Simulation summary

Q: What does evGW@r2SCAN give for a neutral tellurium vacancy in Ca4Te3Se (Pm-3m) (32-site supercell) (remark: doubtful)?
A: The calculated largest spacing between adjacent energy levels near the Fermi level is 1.890 eV.

Q: What does MGGAC give for Cd substituting for Cu in 3R β-CuCNS (R3m) (25% Cd)?
A: The calculated largest spacing between adjacent energy levels near the Fermi level is 1.546 eV and the calculated occupied-unoccupied gap is 0.000 eV.
In the lab, CuCNS (β, R3m) shows an optical gap of 3.6 eV (p-type, absorption edge at 345 nm, diffuse reflectance).

Task: estimate the DD-RSH-CAM result for rutile (TiO2).
Answer: calculated largest spacing between adjacent energy levels near the Fermi level 4.180 eV and calculated occupied-unoccupied gap 4.180 eV
In experiments on it, the band gap is 3.1 eV (rutile).

Task: estimate the M05 result for Sb substituting for Sc in thortveitite (Sc2Si2O7) (C2/m) (25% Sb).
Answer: calculated largest spacing between adjacent energy levels near the Fermi level 5.260 eV and calculated occupied-unoccupied gap 5.260 eV

Task: estimate the optB88-vdW result for Y2ZnO4 (C2/m).
Answer: calculated largest spacing between adjacent energy levels near the Fermi level 3.141 eV and calculated occupied-unoccupied gap 3.141 eV

Task: estimate the DFT (LDA) result for CsCOF3 (P2_1/c).
Answer: calculated largest spacing between adjacent energy levels near the Fermi level 5.792 eV and calculated occupied-unoccupied gap 5.792 eV

Task: estimate the DFT (LDA) result for a silver-on-magnesium substitution in α-Mg2C3 (on 1 of 16 sublattice sites) (remark: doubtful: the moment doesn't fit the electron count, so bands are partly filled on this k-mesh).
Answer: calculated largest spacing between adjacent energy levels near the Fermi level 1.371 eV and calculated occupied-unoccupied gap 0.000 eV

Task: estimate the HSE06+D3(BJ) result for Se substituting for Te (site 5 of 5) in Bi2Sb2STe5 (Cm) (1 in 15).
Answer: calculated largest spacing between adjacent energy levels near the Fermi level 0.809 eV and calculated occupied-unoccupied gap 0.809 eV

Task: estimate the DFT (r2SCAN) result for a germanium-on-selenium substitution in Ga2Se2Te (I4_1md) (on 1 of 16 sublattice sites).
Answer: calculated largest spacing between adjacent energy levels near the Fermi level 1.938 eV and calculated occupied-unoccupied gap 1.938 eV

Task: estimate the GW (G₀W₀@r2SCAN) result for a selenium-on-tellurium substitution in Mo2S3Te (P-3m1) (on 1 of 6 sublattice sites).
Answer: calculated largest spacing between adjacent energy levels near the Fermi level 0.561 eV and calculated occupied-unoccupied gap 0.561 eV

Task: estimate the HSE06+D3(BJ) result for a neutral selenium vacancy (site 3 of 3) in SnGeSSe3 (C2/m) (24-site supercell).
Answer: calculated largest spacing between adjacent energy levels near the Fermi level 0.356 eV and calculated occupied-unoccupied gap 0.356 eV

Task: estimate the HISS result for CsPS3 (Immm).
Answer: calculated largest spacing between adjacent energy levels near the Fermi level 3.543 eV and calculated occupied-unoccupied gap 3.543 eV

Task: estimate the hybrid DFT (HSE06) result for Sr substituting for Cd in Cu2CdSnTe4 (I-42m) (1 in 4).
Answer: calculated largest spacing between adjacent energy levels near the Fermi level 0.792 eV and calculated occupied-unoccupied gap 0.792 eV

Q: What does CAM-B3LYP give for a zirconium-on-barium substitution in BaSi2 (P4_332) (on 1 of 8 sublattice sites) (remark: doubtful)?
A: The calculated largest spacing between adjacent energy levels near the Fermi level is 2.611 eV and the calculated occupied-unoccupied gap is 2.611 eV.
Experimentally, undoped BaSi2 (orthorhombic BaSi2 type, Pnma) has a band gap of 1.3 eV (300 K, indirect).

Q: What does DD-r2SCANH give for a neutral thallium antisite on the rubidium site in Rb2NaTlF6 (Fm-3m) (40-site supercell)?
A: The calculated largest spacing between adjacent energy levels near the Fermi level is 7.820 eV and the calculated occupied-unoccupied gap is 7.820 eV.

Task: estimate the r2SCANh result for Nb substituting for Si in β-Si3N4 (P63/m) (16.7% Nb).
Answer: calculated largest spacing between adjacent energy levels near the Fermi level 1.398 eV and calculated occupied-unoccupied gap 0.000 eV
As measured, undoped Si3N4 (amorphous) has a band gap of 5.0 eV (298 K).

Task: estimate the DFT-PBEsol result for a neutral interstitial copper atom in InGa6P2As5 (Imm2) (28-site supercell).
Answer: calculated largest spacing between adjacent energy levels near the Fermi level 0.330 eV and calculated occupied-unoccupied gap 0.000 eV

Q: What does hybrid DFT (HSE06) give for a tin-on-aluminum substitution in H6AlO4I (C2/c) (on 1 of 4 sublattice sites)?
A: The calculated largest spacing between adjacent energy levels near the Fermi level is 1.802 eV, the calculated occupied-unoccupied gap is 1.421 eV, the total magnetic moment per cell is 1 μ_B and the maximum site-projected spin moment is 0.249 μ_B.

Q: What does N12 give for a tin-on-gallium substitution in LiZn2GaSe4 (I-42m) (on 1 of 4 sublattice sites)?
A: The calculated largest spacing between adjacent energy levels near the Fermi level is 1.069 eV and the calculated occupied-unoccupied gap is 0.000 eV.

Q: What does hybrid DFT (HSE06) give for I substituting for Te in Ba5Bi2OTe (P4/mmm) (1 in 4)?
A: The calculated largest spacing between adjacent energy levels near the Fermi level is 0.887 eV and the calculated occupied-unoccupied gap is 0.000 eV.

Task: estimate the r2SCAN+rVV10 result for Ca2MnSbO6 (P2_1/m) (remark: not the ground state).
Answer: calculated largest spacing between adjacent energy levels near the Fermi level 0.472 eV and calculated occupied-unoccupied gap 0.472 eV

Task: estimate the HLE16 result for a neutral tellurium vacancy in Cs2PdTe2 (Pbam) (30-site supercell) (remark: doubtful).
Answer: calculated largest spacing between adjacent energy levels near the Fermi level 0.440 eV

Q: What does DFT-PBEsol give for a molybdenum-on-gallium substitution in Ga2S2Te (I4_1md) (on 1 of 16 sublattice sites) (remark: doubtful: the run may have ended in a false, metastable or unconverged electronic or spin state)?
A: The calculated largest spacing between adjacent energy levels near the Fermi level is 0.689 eV and the calculated occupied-unoccupied gap is 0.053 eV.

Task: estimate the DFT (LDA) result for a tellurium-on-selenium substitution (site 3 of 3) in Mg4Zn4S5Se3 (P3m1) (on 1 of 9 sublattice sites).
Answer: calculated largest spacing between adjacent energy levels near the Fermi level 1.266 eV and calculated occupied-unoccupied gap 1.266 eV